r²SCAN run on hcp Ru asymmetric 22° GB (10 9̄ 1̄ 7)/(5 1̄1 6 7) with interstitial O, 136 sites prescreened with a machine-learned potential, this one at rank 40 from the most stable, 0.84 solute atoms per square nanometre finished: closest O-Ru approach = 2.00 angstrom, Bader-analysis charge state of the oxygen solute (negative = electrons gained) = -1.01 e, Voronoi volume of the O solute = 10.9 Å^3